First-principles data

Compound  Symmetry  Case  Functional  Result  observed
Mn2InTaO6  R3  -  GW (G₀W₀@r2SCAN)  computed widest gap near the Fermi level 3.438 eV; computed gap between filled and empty levels 3.438 eV  -
Sr3Pt  P312  lanthanum on the strontium site (LaSr), 1 of 18 replaced  r²SCAN  lattice constant a 7.427 Å; lattice constant c 7.083 Å; mean distance from the doped site to its 2 nearest neighbours 2.790 Å; change in volume per atom -0.645 %  -
TiTaW2  Imm2  -  GGA-PBEsol  density of states within about 0.2 eV of the Fermi level 0.899 states/eV per atom; mean Fermi velocity 4.282 10⁵ m/s  -
VCoSi  R-3m  (11-20) surface, 3.7 Å film  GGA-PBEsol  work function 4.1 eV  -
Sr2AuN  P21/m  -  r²SCAN  lowest optical phonon at the zone centre (negative if imaginary) 31.79 cm⁻¹  -
Fe3As  P6_3/mmc  (10-10) face, 8.7 Å thick  PBEsol+SOC  surface energy 1.1 J/m2  -
AlSb  -  -  SOGGA11  bulk modulus 55 GPa  bulk modulus 58.17 GPa
BaAg2Al2  I4/mmm  (100) face, 6.7 Å thick  MACE-MPA-0 (machine-learned potential)  surface energy 0.6 J/m2  -